Simulation summary

* WReS3Se (space group Cm), sheet, 3 layers: rVV10 energy of cleavage 0.5 J m-2
* Sn2S3Se (space group Cm, No. 8), free-standing 2D crystal, 1 layer: PET-MAD-S 1.6+D3(BJ) (machine-learned potential) energy of cleavage 0.3 J m-2
* Zr4Se3Te5 (space group Pm, No. 6), free-standing 2D crystal, 2 layers: r2SCAN+D3(BJ) energy of cleavage 0.4 J m-2
* ZrSe2I2 (space group C2/m, No. 12), free-standing 2D crystal, 4 layers: PET-MAD-S 1.6+D3(BJ) (machine-learned potential) energy of cleavage 0.3 J m-2
* gray As (space group R-3m), sheet, 1 layer: r2SCAN+D3(BJ) energy of cleavage 0.3 J m-2
* HfZrS3Se (space group C2/m, No. 12), free-standing 2D crystal, 1 layer: r2SCAN+D3(BJ) energy of cleavage 0.3 J m-2
* InGaS2Se (space group Cmc21, No. 36), free-standing 2D crystal, 1 layer: HSE06+D3 energy of cleavage 0.2 J m-2
* LaBrI2 (space group Cmcm), sheet, 2 layers: HSE06+D3 energy of cleavage 0.2 J m-2
* VPt3S4Se4 (space group Pm, No. 6), free-standing 2D crystal, 2 layers: HSE06+D3 energy of cleavage 0.4 J m-2
* BaPbI (space group R-3m, No. 166), free-standing 2D crystal, 1 layer: r2SCAN+D3(BJ) energy of cleavage 0.2 J m-2
* AuF2 (space group Cmce, No. 64), free-standing 2D crystal, 2 layers: rVV10 energy of cleavage 0.5 J m-2
* PdP2S6 (space group C2), sheet, 1 layer: rVV10 energy of cleavage 0.3 J m-2
* ZrTeS4 (space group P2/m, No. 10), free-standing 2D crystal, 3 layers: MACE-MPA-0+D3(BJ) (machine-learned potential) energy of cleavage 0.3 J m-2
* VPtS4 (space group C2/m, No. 12), free-standing 2D crystal, 1 layer: rVV10 energy of cleavage 0.5 J m-2
* SiTe (space group C2), sheet, 1 layer: r2SCAN+D3(BJ) energy of cleavage 0.3 J m-2
* HfSSe (space group C2/m, No. 12), free-standing 2D crystal, 2 layers: PET-MAD-S 1.6+D3(BJ) (machine-learned potential) energy of cleavage 0.3 J m-2